Computed values

a-HfO$_{2}$-coated a-InGaZnO$_{4}$, O vacancy (charge +2; 6.3 Å into the amorphous InGaZnO4 from the interface; nearest its centre are O at 2.6 Å, Ga at 2.6 Å and O at 2.7 Å) in a stack by PBEsol on HSE06 geometries (remark: atoms' shifts narrowly missed their lab check; one small model of the interface; includes a wider rearrangement of the stack; atoms move off their sites) -> defect-induced initial-state In 3d core-level shift for one atom 3.4 Å from the defect center 0.87 eV, defect-induced initial-state Zn 2p core-level shift for one atom 3.4 Å from the defect center 0.14 eV, defect-induced initial-state O 1s core-level shift for one atom 3.4 Å from the defect center 0.12 eV, defect-induced initial-state Zn 2p core-level shift for one atom 3.5 Å from the defect center 0.26 eV
a-Al$_{2}$O$_{3}$-coated a-In$_{3}$GaZn$_{2}$O$_{8}$, W on In's site with added H (charge +4; 7.1 Å into the amorphous In3GaZn2O8 from the interface; nearest its centre are O at 0.9 Å, W at 1.5 Å and H at 1.5 Å) in a stack by PBEsol on HSE06 geometries (remark: atoms' shifts narrowly missed their lab check; one small model of the interface; includes a wider rearrangement of the stack) -> defect-induced initial-state In 3d core-level shift for one atom 3.5 Å from the defect center 0.87 eV, defect-induced initial-state Zn 2p core-level shift for one atom 3.9 Å from the defect center 0.98 eV, defect-induced initial-state O 1s core-level shift for one atom 4.0 Å from the defect center 0.80 eV, defect-induced initial-state In 3d core-level shift for one atom 4.0 Å from the defect center 1.12 eV, defect-induced initial-state O 1s core-level shift for one atom 4.6 Å from the defect center 1.16 eV
amorphous Al2O3 on amorphous InGaZnO4, O vacancy with added 2 H (charge +4; 1.9 Å into the amorphous InGaZnO4 from the interface; nearest its centre are Ga at 1.2 Å, O at 1.3 Å and H at 1.5 Å) in a stack by PBEsol on HSE06 geometries (remark: atoms' shifts narrowly missed their lab check; one small model of the interface; includes a wider rearrangement of the stack; atoms move off their sites; the passivant doesn't stay bonded at the defect) -> defect-induced initial-state In 3d core-level shift for one atom 5.1 Å from the defect center 0.63 eV